DFT results

When the (10-10) facet of Ti<sub>2</sub>NbC<sub>3</sub> (P-3m1, #164) (5.3 Å film) is calculated with PBEsol, the work function Φ is 3.90 eV.

When Sr2PdAuZn2 (Pmc21) is calculated with LDA, the calculated energy gap is 0.00 eV.

When the (110) surface of Ti2Pd2GaBi (I-42d) (6.5 Å film) is calculated with HSE03 (remark: doubtful: the run may have ended in a false, metastable or unconverged electronic or spin state), the work function Φ is 4.08 eV.

When titanite-type CaGe<sub>2</sub>O<sub>5</sub> (C2/c, #15) is calculated with WC, the calculated width of the largest electronic gap close to E<sub>F</sub> is 2.647 eV and the calculated highest occupied to lowest unoccupied eigenvalue gap is 2.647 eV.

When a neutral Rh-on-Ga antisite (8-fold site) in YRh4CuGa2 (P4/mmm) (32-atom cell) is calculated with r²SCAN, the average DOS within approximately ±0.4 eV of the Fermi level is 0.693 states/eV per atom.

When a neutral In vacancy defect (site 3 of 4) in ordered In<sub>0.5</sub>Ga<sub>0.25</sub>Al<sub>0.25</sub>Sb (Pm, #6) (32-atom cell, from the pure elements) is calculated with r²SCAN+SOC (remark: doubtful: it includes the strain energy of another functional's geometry), the formation enthalpy is 2.55 eV.

We ran r²SCAN+D3(BJ)-ATM on the (11-20) facet of TiMgN<sub>2</sub> (R-3m, #166) (4.5 Å film) and found that its calculated min. direct gap is 0.263 eV.

We ran SCAN on Co substituting for Zn in ilmenite-type ZnTiO3 (R-3) (1 in 8) (remark: doubtful: it includes the strain energy of another functional's geometry) and found that its substitutional energy is 0.75 eV.

When a Si-for-Ga substitution in GaIr<sub>2</sub>Ca<sub>3</sub> (R-3c, #167) (1 in 4) is calculated with MS1, the average DOS within approximately ±0.4 eV of the Fermi level is 0.503 states/eV per atom.

When a neutral Yb vacancy in YbRu2Si2 (I4/mmm) (25-atom cell) is calculated with HISS, the average DOS within approximately ±0.4 eV of the Fermi level is 0.348 states/eV per atom.

We ran PET-OMat-S (machine-learned potential) on an Al-for-Fe substitution in FeCo (P-6m2, #187) (1 in 18) (remark: doubtful: the cells may differ in a second way, such as a distortion that only some of them made, so their differences needn't come from the stated change) and found that its substitutional energy is -1.41 eV.

When a neutral Rh vacancy defect in CoRh<sub>2</sub>IrO<sub>8</sub> (Cmmm, #65) (24-atom cell) is calculated with PBEsol (remark: doubtful), the total spin moment m<sub>s</sub> of the cell is 2.558 μ_B.